Calculated properties

We ran r2SCAN on MnNi2 in Immm and found that its bulk modulus B0 is 166 GPa.